DFT-HSE06 predicts that the neutral Y self-interstitial in Y₈As₃Te₄Se (space group R3̄m) (32-atom supercell, elemental reference states) (remark: doubtful: it includes the strain energy of another functional's geometry) has a formation energy E_f of 4.84 eV.

r2SCAN+D3(BJ) predicts that P substituting for S in NiN2S2 (space group C2/m) (25% P) (remark: doubtful) has a c-axis lattice parameter of 9.100 Å and a change in cell volume per atom of 1.068 %.

HSE06+D3(BJ) gives Zr replacing Ti (site 1 of 2) in HfTi₄Se₈Te₂ (space group P3̄m1) (on 1 of 12 sublattice sites) a ΔE_sub of -0.70 eV.

DFT-r2SCAN gives P substituting for S (site 3 of 4) in Zn8S4Se3Te (space group P3m1) (1 in 12) a ΔE_sub of 2.34 eV.

TM predicts that the neutral Ga self-interstitial in In₁₂GaSn₃ (space group P4/mmm) (32-atom supercell, elemental reference states) (remark: doubtful: it includes the strain energy of another functional's geometry) has a formation energy E_f of 0.31 eV.

DFT-r2SCAN gives Mo substituting for Nb in CrNbCN (space group R3m) (1 in 7) (remark: doubtful) an a of 3.081 Å, a c-axis lattice parameter of 14.61 Å, an average bond length at the dopant site (6 nearest neighbors) of 2.184 Å and a change in cell volume per atom of -0.624 %.

DFT-HSE06 gives 3R-silver gallium oxide a calculated width of the largest electronic gap close to EF of 2.027 eV and a calculated energy gap between occupied and unoccupied states of 2.027 eV. In the lab, it shows a band gap of 2.38 eV (α, delafossite).

DFT-HSE06 gives HfPtNiZn (space group I4̄m2) a near-Fermi-level density of states (DOS, window half-width ≈ 0.4 eV) of 0.299 states/eV per atom.

DFT-PBEsol gives the Au₅Cu₃(110) surface (space group P4/mmm) (slab thickness = 8.0 Å) (remark: doubtful) a near-Fermi-level density of states (DOS, window half-width ≈ 0.2 eV) of 0.338 states/eV per atom.

DFT-PBEsol predicts that a neutral Y vacancy (next to 5 As and 1 Sb) in ordered YAs₀.₇₅Sb₀.₂₅ (space group Cmmm) (32-atom supercell, elemental reference states) has a formation energy E_f of 5.96 eV.

HISS gives the Ta₅W₂(0001) surface (space group R3̄m) (slab thickness = 19.5 Å) a near-Fermi-level density of states (DOS, window half-width ≈ 0.2 eV) of 0.826 states/eV per atom.

DFT-PBEsol gives La2IrAg (space group R-3m) an elastic stiffness coefficient c33 of 63.71 GPa, an elastic stiffness coefficient c44 of 29.46 GPa, a Poisson's ratio from the Hill-averaged bulk and shear moduli of 0.332, a polycrystalline longitudinal sound velocity of 3.110 km/s, a transverse acoustic velocity vT in polycrystalline form of 1.561 km/s and a Debye temperature (elastic) of 172.3 K.

DFT-PBEsol gives the Sc₄Pt₂AgZn(112̄0) surface (space group R3̄m) (slab thickness = 7.0 Å) a near-Fermi-level density of states (DOS, window half-width ≈ 0.2 eV) of 0.836 states/eV per atom.

DFT (LDA) gives a nanosheet of Ti₂Sn₃S₆Se₄ (space group C2/m) (1-layer slab) (remark: doubtful: it includes the strain energy of another functional's geometry) a formation enthalpy of -0.67 eV per atom.

DFT-r2SCAN predicts that the (100) surface of Ti2PdSi2 (space group P4/mbm) (6.2 Å film) has a surface energy γ of 2.12 J m⁻².

BEEF-vdW predicts that Pt₂AuZn₃ (space group P4/mmm) (remark: doubtful: it includes the strain energy of another functional's geometry) has a formation enthalpy of -0.40 eV per atom.

DFT-r2SCAN predicts that neutral interstitial H in Cu₆ZnGa (space group P6̄m2) (supercell of 24 atoms) has a displacement d_max of the most displaced host atom of 0.134 Å.

r2SCAN+SOC gives ordered Hf₀.₈Zr₀.₂C (space group I4/mmm) a near-Fermi-level density of states (DOS, window half-width ≈ 0.4 eV) of 0.112 states/eV per atom.

BEEF-vdW gives a neutral Te vacancy in Ta4CuTe4Se4 (space group I-4m2) (26-atom cell, from the pure elements) (remark: doubtful: it includes the strain energy of another functional's geometry) a formation energy E_f of 1.86 eV.

DFT-HSE06 gives Pb replacing In (next to 3 As and 1 Sb) in In₃GaAsSb₃ (space group R3m) (on 1 of 12 sublattice sites) a calculated energy gap between occupied and unoccupied states of 0.000 eV.

DFT-PBEsol gives the RhZn₂Ga(010) surface (space group P2₁/m) (slab thickness = 4.1 Å) a work function φ of 4.41 eV.

DFT-PBEsol gives In replacing Zn (3-fold site) in MgZn₂WO₆ (space group R3) (on 1 of 8 sublattice sites) (remark: doubtful: the moment doesn't fit the electron count, so bands are partly filled on this k-mesh) a net spin magnetization integrated over the cell of 0.796 Bohr magnetons and a maximum local spin moment of 0.114 Bohr magnetons.

DFT-r2SCAN gives Zr₂TiVN₄ (space group R3m) a near-Fermi-level density of states (DOS, window half-width ≈ 0.4 eV) of 0.503 states/eV per atom.

DFT-PBEsol predicts that the (110) surface of Hf3MnIr2 (space group P4/mmm) (9.2 Å film) has a net magnetic moment μ of 0.18 μB per atom.

TASK predicts that Mn substituting for In (site 1 of 2) in InSb (space group Cmcm) (16.7% Mn) has a near-Fermi-level density of states (DOS, window half-width ≈ 0.4 eV) of 0.310 states/eV per atom, a spin polarization near the Fermi level of 6.13 %, a net spin magnetization integrated over the cell of 4.852 Bohr magnetons and a maximum local spin moment of 4.554 Bohr magnetons.

DFT-r2SCAN gives a neutral Sr vacancy (next to 4 Cu and 10 Sn) in Sr₃Cu₂Sn₇ (space group P2/m) (24-atom supercell, elemental reference states) a formation energy E_f of 3.00 eV.

DFT-PBEsol predicts that Fe₂CuAl₂Ga (space group I4/mmm) has a ρ of 6.854 g cm⁻³, a mean nearest-neighbour distance of 2.464 Å, an a of 4.123 Å, a c-axis lattice parameter of 17.04 Å, a mean nearest-neighbour (NN) distance of aluminum for a coordination number of 14 of 2.666 Å and a mean nearest-neighbour (NN) distance of gallium for a coordination number of 14 of 2.679 Å.

DFT-HSE06 predicts that As replacing S in Cd₂HgS₂Se (space group I4̄m2) (on 1 of 10 sublattice sites) (remark: doubtful) has a net spin magnetization integrated over the cell of 1 Bohr magnetons.

DFT-r2SCAN predicts that a nanosheet of Ge₂Si₁₀H₃ (H → F in the outermost H layer) has a VBM depth below vacuum of 6.91 eV.

DFT-r2SCAN predicts that FeIr₂Pd (space group R3m) has a near-Fermi-level density of states (DOS, window half-width ≈ 0.2 eV) of 1.124 states/eV per atom, a Fermi-surface average of vF of 3.259 10⁵ m/s, a spin polarization near the Fermi level of 14.14 % and a maximum local spin moment of 2.984 Bohr magnetons.

PBEsol+U gives the VAlF₅(001) surface (space group Immm) (slab thickness = 7.6 Å) (remark: doubtful: it includes the strain energy of another functional's geometry) a surface energy γ of 1.01 J m⁻².

DFT-r2SCAN gives the Sc₂Pt₂Ga₃Al(010) surface (space group Cm) (slab thickness = 10.5 Å) a near-Fermi-level density of states (DOS, window half-width ≈ 0.2 eV) of 0.460 states/eV per atom.